Computed values

crystal & space group & system & method & remark & result \\
\hline
rhombohedral Sc$_3$AlO$_6$ & No. 146 & - & SevenNet-0 (machine-learned potential) & - & shear modulus (Hill average) 84.62 GPa; Young's modulus (Hill average) 219.7 GPa; elastic constant C11 316.3 GPa; elastic constant C12 148.9 GPa; elastic constant C13 115.9 GPa; elastic constant C33 255.4 GPa \\
rhombohedral Eu$_2$ZnAl$_3$ & No. 166 & - & DFT (LDA) & - & calculated band gap 0.00 eV \\
hexagonal Sb$_2$Te & - & -1% equibiaxial strain in (0001) & r²SCAN+rVV10 & - & calculated band gap 0.00 eV \\
triclinic SnPbTeSe & No. 1 & - & PET-OMAD-S (machine-learned potential) & - & volume 30.3 Å³/atom \\
tetragonal FePt$_2$Ni & No. 123 & - & DFT (PBEsol) & - & density of states within about 0.2 eV of the Fermi level 0.862 states/eV per atom; spin polarisation near the Fermi level -51.72 %; largest spin moment on one atom 3.146 μB \\
orthorhombic Li$_2$NiSiO$_4$ & No. 42 & - & rigid-ion Morse (force field) & doubtful: it relaxed to a cell whose proportions differ from the given one's by over 8% & bulk modulus 123 GPa \\
tetragonal NaLaHf$_2$O$_6$ & No. 123 & - & WC & - & calculated band gap 3.55 eV \\
trigonal CdGe$_2$I$_6$ & No. 164 & +2% equibiaxial strain in (0001) & rev-vdW-DF2 & - & strain normal to the (0001) plane -1.475 % \\